First-principles data

Mo3ReS8 (P-6m2) by LDA (VWN) → net spin moment 0.00 μB per atom